Crystal	Case	Theory	Remark	Result
amorphous HfO2 surface with an OH density of 6.7 nm⁻²	reaction O-H* + Hf(NEtMe)4 → O-Hf(NEtMe)3* + HNEtMe (Hf(NEtMe)4 = tetrakis(ethylmethylamido)hafnium) at a full inhibitor layer of aniline (bound by aniline + OH* → C6H6N* + H2O; 4.2 per nm²), 1.19 nm² cell	r2SCAN+rVV10	a surface atom is drawn up, over an unknown barrier; an unconfirmed saddle; one patch of a glass that a learned potential made	reacting H-N distance at the transition state 1.52 Å; reacting Hf-O distance at the transition state 2.46 Å; reacting O-H distance at the transition state 1.10 Å; reacting Hf-N distance at the transition state 2.21 Å
methyl-terminated amorphous SiO2 with residual OH (2.8 Si-CH3 and 1.4 OH per nm²), a model of SiOCH	reaction O-H* + Ta(NMe2)5 → O-Ta(NMe2)4* + HNMe2 (Ta(NMe2)5 = pentakis(dimethylamido)tantalum) at a full inhibitor layer of acetic acid (bound by AcOH + OH* → C2H3O2* + H2O; 0.7 per nm²), 1.45 nm² cell	r2SCAN+rVV10	one patch of a glass that a learned potential made; the slab may have a lower form	reacting H-N distance at the transition state 1.35 Å; reacting Ta-O distance at the transition state 3.37 Å; reacting O-H distance at the transition state 1.17 Å; reacting Ta-N distance at the transition state 2.20 Å
clean ruthenium (0001) surface	reaction [C6H5N]H* + SiH(NMe2)3 → [C6H5N]SiH(NMe2)2* + HNMe2 (SiH(NMe2)3 = tris(dimethylamino)silane) at a full inhibitor layer of aniline (bound by aniline → C6H6N* + ½ H2; 1.9 per nm²), 1.57 nm² cell	r2SCAN+rVV10	-	reacting H-N distance at the transition state (shorter of two) 1.24 Å; reacting H-N distance at the transition state (longer of two) 1.29 Å; reacting Si-N distance at the transition state (shorter of two) 1.83 Å; reacting Si-N distance at the transition state (longer of two) 2.08 Å
amorphous Si3N4, surface groups: 4.3 NH2/nm² + 4.3 NH/nm²	reaction N-H* + HfCp(NMe2)3 → N-Hf(C5H5)(NMe2)2* + HNMe2 (HfCp(NMe2)3 = (cyclopentadienyl)tris(dimethylamido)hafnium) at a full inhibitor layer of butylamine (bound by BuNH2 → C4H11N*; 1.7 per nm²), less one molecule per cell,, 1.16 nm² cell	r2SCAN+rVV10	one patch of a glass that a learned potential made; the slab has a lower form	reacting H-N distance at the transition state (shorter of two) 1.29 Å; reacting H-N distance at the transition state (longer of two) 1.32 Å; reacting Hf-N distance at the transition state (shorter of two) 2.29 Å; reacting Hf-N distance at the transition state (longer of two) 2.35 Å
Cu2O(100) with 5.6 bridging OH per nm² (a model of copper's native oxide)	reaction O-H* + Hf(NMe2)4 → O-Hf(NMe2)3* + HNMe2 (Hf(NMe2)4 = tetrakis(dimethylamido)hafnium) at a full inhibitor layer of ethanol (bound by EtOH + OH* → C2H5O* + H2O; 5.6 per nm²), less one molecule per cell,, 1.43 nm² cell	r2SCAN+rVV10	-	reacting H-N distance at the transition state 1.11 Å; reacting Hf-O distance at the transition state 3.00 Å; reacting O-H distance at the transition state 1.45 Å; reacting Hf-N distance at the transition state 2.20 Å